At the r2SCAN level, Ca4MgIr2ICl (space group I4/mcm) (remark: the magnetic order is undecided) shows a net magnetic moment μ of 0.05 Bohr magnetons per atom.
According to r2SCAN+rVV10, Zn5Te4Se (space group P3m1) has a net magnetic moment μ of 0.00 Bohr magnetons per atom.
According to r2SCAN, NaSr2IrO6 (space group P21/c) has a net magnetic moment μ of 0.00 Bohr magnetons per atom.
At the r2SCAN level, HgMgO2 (space group P63/mmc) shows a net magnetic moment μ of 0.00 Bohr magnetons per atom.
According to r2SCAN, CsSc4FeOsTe2 (space group P4/mmm) has a net magnetic moment μ of 0.00 Bohr magnetons per atom.
According to r2SCAN, Zr3Sc4N8 (space group R-3m) has a net magnetic moment μ of 0.00 Bohr magnetons per atom.
At the HSE06 level, Cr3B2O6 (space group Pnnm) shows a net magnetic moment μ of 0.00 Bohr magnetons per atom.
According to r2SCAN, HfSnN2 (space group R-3m) has a net magnetic moment μ of 0.00 Bohr magnetons per atom.
At the HSE06 level, SrB5C2N2H3 (space group Cmc21) shows a net magnetic moment μ of 0.00 Bohr magnetons per atom.
According to r2SCAN+rVV10, Na2KTe (space group R3m) (remark: the magnetic order is undecided) has a net magnetic moment μ of 0.21 Bohr magnetons per atom.
According to r2SCAN, Pt23IrCo8 (space group P4/mmm) has a net magnetic moment μ of 0.76 Bohr magnetons per atom.
According to r2SCAN, Bi2Ir2O7 (space group Fd-3m) has a net magnetic moment μ of 0.00 Bohr magnetons per atom.
At the r2SCAN+rVV10 level, Hg3K2S4 (space group Pbcn) shows a net magnetic moment μ of 0.00 Bohr magnetons per atom.
At the r2SCAN level, YCuSb (space group P63/mmc) shows a net magnetic moment μ of 0.00 Bohr magnetons per atom.
According to r2SCAN, Ti9Si2C6 (space group P-31m) has a net magnetic moment μ of 0.00 Bohr magnetons per atom.
At the r2SCAN+rVV10 level, AgK2Sb (space group Cmcm) shows a net magnetic moment μ of 0.00 Bohr magnetons per atom.
At the r2SCANh level, LaBa4SbSe4 (space group I4/m) shows a net magnetic moment μ of 0.00 Bohr magnetons per atom.
At the r2SCAN+rVV10 level, In2Nb2C (space group P-3m1) shows a net magnetic moment μ of 0.00 Bohr magnetons per atom.
According to r2SCAN, Au6CuCa3Ge4 (space group Imm2) has a net magnetic moment μ of 0.00 Bohr magnetons per atom.
At the r2SCAN+rVV10 level, CaPb2O3 (space group Pnma) shows a net magnetic moment μ of 0.00 Bohr magnetons per atom.
At the r2SCAN level, Al4MgBaCSe6 (space group F-43m) shows a net magnetic moment μ of 0.00 Bohr magnetons per atom.
At the r2SCAN level, Ga10ZnPdTi4 (space group P4/mmm) shows a net magnetic moment μ of 0.00 Bohr magnetons per atom.
At the r2SCAN+rVV10 level, VTaO4 (space group P2/c) shows a net magnetic moment μ of 0.00 Bohr magnetons per atom.
Experimentally, HfCo3 (C15, Fd-3m) has a saturation moment per atom of 0.09 μB. At the r2SCAN level, HfCo3 (space group Pm-3m) shows a net magnetic moment μ of 0.70 Bohr magnetons per atom.